How well do first-principles methods describe double hexagonal close-packed La?

Band gap
- calculated, r²SCAN: 0.00 eV
- calculated, r2SCAN+rVV10: 0.00 eV
- calculated, revTPSS: 0.00 eV
- calculated, LDA+SOC: 0.00 eV
- calculated, RPBE: 0.00 eV
- calculated, AM05: 0.00 eV
- calculated, GGA-PBE: 0.00 eV
- calculated, GGA-PBEsol: 0.00 eV
- calculated, revPBE: 0.00 eV
- calculated, vdW-DF: 0.00 eV
- experiment: 0 eV (a metal, no gap)

Cohesive energy
- calculated, r²SCAN: 3.93 eV/atom
- calculated, r2SCAN+rVV10: 4.23 eV/atom
- calculated, GGA-PBE: 4.23 eV/atom
- experiment: 435 kJ/mol, or 4.51 eV per atom (atomisation enthalpy)

Longitudinal speed of sound
- calculated, r²SCAN: 2.589 km/s
- calculated, GGA-PBEsol: 2.78 km/s
- experiment: 2770 m/s, or 2.77 km/s (α)
- experiment: 2.69 km/s
- experiment: 2.8 km/s